DFT results

Compound  Symmetry  Case  Theory  Remark  Magnetization M [μB/atom]  lab value
Re2Sn2S7Se  P3m1  -  LDA  -  0.1  -
Cr3Co  Pm-3n  -  optB88-vdW  -  0.3  -
Ru6Cd5P  Immm  under 10 GPa pressure  HSE06  -  0.4  -
ZrNbCoSi2  I-4m2  -  PBEsol  -  0.3  -
Nb2VC  P63/mmc  -  r2SCAN  -  0.5  -
NaAu3MnTe4  P-43m  in the NaAu3TiTe4 lattice  HSE06  -  0.4  -
RbCoBiCl6  P312  ↑↓↑↓ spin stacking of (10-11) planes  r2SCAN  -  0.0  -
L21 Co2MnGa  -  -  LDA (VWN)  -  1.0  saturation moment per atom = 1 μB (cubic Heusler)
VFeAs2  Pmc21  up-up-down-down spin configuration  PBEsol  -  0.0  -
K2H4FeS2O10  P-1  -  PBEsol  -  0.2  -
Fe3Ga  Immm  -  r2SCAN  -  1.9  -
B2 TiAu  Pm-3m  -  PBEsol  doubtful  0.4  -
Re5Fe  Cmmm  -  AM05  -  0.2  -
La2MnRu3As4  P-4m2  -  r2SCAN  -  0.4  -
Nb2MnIr3  Cmmm  spins 120° spiral  LDA  -  0.0  -
Co4RhNiAl6  Imm2  -0.5% uniaxial strain along [001]  r2SCAN  -  0.2  -
BiRuO3  Pm-3m  -  BEEF-vdW  -  0.2  -
TiVO4  Pmc21  +1.5% biaxial strain parallel to (001)  HSE03  -  0.2  -
Fe6PtPd  Fm-3m  uniaxial strain ∥ [001]: +1.5%, transverse dimensions constant  MS2  -  2.2  -
Ni5Si  Cmmm  (001) plane strained biaxially by +1.6%, remaining dimensions unchanged  r2SCAN  -  0.3  -
BaFeS2O8  P-3m1  uniaxial strain ∥ [0001]: +1.5%  MS-PBEl  -  0.3  -
TaNb2CrN4  R3m  -  HSE06  -  0.4  -
URh2Si2  I4/mmm  +3.6% biaxial strain in the (110) plane, other dimensions held  PBEsol+SOC  -  0.0  -
Pd2FeCo  Imm2  in the Mn2FeCo lattice  HSE03  -  1.4  -
MnAl  P4/mmm  spins 120° spiral  r2SCAN  -  0.0  -
Co  Pm-3n  -  PBEsol  -  1.7  Co (P63/mmc): saturation moment per atom = 1.7 μB (bulk)
MnPdNiGa  I-4m2  -1% biaxial strain parallel to (001)  PBEsol  -  1.0  -
Fe2Pd9Bi  I4/mmm  at 7.5 GPa  PBEsol  not the ground state  0.7  -
CrCu4Rh2Pd  P-4m2  -  r2SCAN-L  -  0.3  -
W2MoVTe8  P3m1  -  LDA  doubtful: the smearing may have much effect on the result  0.0  -
Li3TaNb2Co3Al3  Imm2  Imm2 ordered phase, 33% dissimilar pairs  TASK  -  0.0  -
ZrRuCoAl  F-43m  in the ZrRuCoGa lattice  PBEsol  -  0.0  -